{"compound": "Sn4Pd3NiZr4", "space_group": "Fmm2, no. 42", "method": "r2SCAN+rVV10", "density [g/cm³]": 8.016, "nearest-neighbor distance averaged over all atoms [Å]": 2.691, "unit-cell parameter a [Å]": 6.409, "b lattice parameter [Å]": 8.360, "c-axis lattice parameter [Å]": 18.83, "average first-shell bond length around the Sn site [Å]": 2.742}
{"compound": "ReV", "space_group": "Pm-3m, no. 221", "method": "r2SCAN", "density [g/cm³]": 14.28, "nearest-neighbor distance averaged over all atoms [Å]": 2.616, "unit-cell parameter a [Å]": 3.021, "shortest Re nearest-neighbor distance [Å]": 2.616}
{"compound": "Fe2WV3", "space_group": "P4/mmm, no. 123", "method": "PBEsol", "density [g/cm³]": 9.882, "nearest-neighbor distance averaged over all atoms [Å]": 2.521, "unit-cell parameter a [Å]": 2.949, "c-axis lattice parameter [Å]": 8.663, "mean distance d_avg of the 14 nearest atoms from the V site [Å]": 2.705}
{"compound": "W4Ti", "space_group": "I4/m, no. 87", "method": "r2SCAN", "density [g/cm³]": 16.43, "nearest-neighbor distance averaged over all atoms [Å]": 2.727, "unit-cell parameter a [Å]": 7.084, "c-axis lattice parameter [Å]": 3.155, "mean distance d_avg of the 8 nearest atoms from the W site [Å]": 2.735}
{"compound": "Ga4NP2As", "space_group": "Pmm2, no. 25", "method": "HSE06", "density [g/cm³]": 4.864, "nearest-neighbor distance averaged over all atoms [Å]": 2.253, "unit-cell parameter a [Å]": 3.746, "b lattice parameter [Å]": 3.745, "c-axis lattice parameter [Å]": 10.46, "average first-shell bond length around the Ga site [Å]": 2.266}
{"compound": "VMnFeGa", "space_group": "P-43m", "method": "r2SCAN", "remark": "doubtful", "density [g/cm³]": 7.196, "nearest-neighbor distance averaged over all atoms [Å]": 2.554}
{"compound": "IrCo3CuAl3", "space_group": "P4mm", "method": "r2SCAN", "density [g/cm³]": 8.624, "nearest-neighbor distance averaged over all atoms [Å]": 2.468, "unit-cell parameter a [Å]": 2.993, "c-axis lattice parameter [Å]": 11.04, "mean distance d_avg of the 14 nearest atoms from the Ir site [Å]": 2.768}
{"compound": "Ba2Bi2O5", "space_group": "Ima2", "method": "r2SCAN", "density [g/cm³]": 7.232, "nearest-neighbor distance averaged over all atoms [Å]": 2.228, "unit-cell parameter a [Å]": 16.06, "b lattice parameter [Å]": 6.573, "c-axis lattice parameter [Å]": 6.721, "average first-shell bond length around the Bi site [Å]": 2.370}